Computed values

| Compound | Space group | System | Method | Remark | Electron effective mass m* [m_e] |
|---|---|---|---|---|---|
| monoclinic ordered Mg0.2Cd0.8S0.2Te0.8 | No. 8 | - | PBE | - | 0.09 |
| orthorhombic Cs2 Li1 O4 V1 | No. 36 | - | r²SCAN+rVV10 | doubtful | 4.02 |
| rhombohedral Al2 C1 S1 | No. 160 | - | r²SCAN | - | 0.33 |
| InGa2AsP2 | Cc | - | AM05 | - | 0.07 |
| Mg3CdZn2O6 | P3m1 | - | PBEsol | - | 0.29 |
| rhombohedral N2 Si1 Zn1 | No. 160 | - | PBE | - | 0.21 |
| monoclinic Cd2 Mg3 Te6 Zn1 | No. 8 | - | WC | - | 0.11 |
| Pb2HfTiO6 | I4/m | - | PBE | doubtful | 0.90 |
| triclinic La8 O4 S1 Se7 | No. 1 | - | PBE+D3(BJ) | doubtful | 1.45 |
| pyrochlore-type La2Zr2O7 | - | - | r²SCAN | - | 1.07 |
| monoclinic As3 Ga2 In4 P3 | No. 8 | - | PBEsol+D3(BJ) | doubtful: the gap is so narrow that the bands may be inverted | 0.03 |
| monoclinic ordered Mg0.8Zn0.2O | No. 12 | - | PBE | - | 0.32 |
| 3R-MoSe2 | R3m | sheet, 3 layers | LDA | - | 0.64 |
| Janus SnSSe | - | 2D form, 3-layer slab | PBE+D3 | - | 0.35 |
| rhombohedral Al1 In1 O3 | No. 167 | - | PBEsol | - | 0.28 |
| monoclinic Bi1 I2 Sb1 Se2 | No. 11 | 2D form, 1L | PBE+D3(BJ) | - | 0.27 |